First-principles data

FePt2Ni6 (C2/m, monoclinic), (0 0 1) face, 14.4 Å thick layer by DFT-PBEsol → work function 5.06 eV
Zr2NiCu (P21/m), (001) surface, 11.9 Å film by vdW-DF3-opt1 → work function 3.35 eV
ZrNi2Sn (P6_3/mmc, hexagonal), (10-10) face, 11.0 Å thick layer by DFT-PBEsol → work function 3.79 eV
ScZrRuAg (P4mm), (110) surface, 4.5 Å film by DFT (LDA) → work function 3.89 eV